Simulation summary

compound & space group & functional & result \\
\hline
tetragonal GeTe2 & I-42d & HSE & theoretical Eg (direct) 1.59 eV \\
tetragonal YOCl & P4/nmm & HSE06+D3 & theoretical energy band gap 6.4 eV \\
hexagonal Hf3V2Si3 & P63/mcm & r²SCAN & crystal density 9.40 g cm⁻³; atomisation energy per atom 6.09 eV atom⁻¹ \\
rhombohedral Rb2O & R-3m & rev-vdW-DF2 & net magnetic moment μ 0.0 Bohr magnetons per atom \\